{"compound": "ScGa₂AlN₄", "space_group": "Pmm2, #25", "system": "+1% uniaxial strain along [100]", "method": "PBEsol", "strain energy [meV per atom]": 0.858, "uniaxial normal stress (compression negative) [GPa]": 2.369}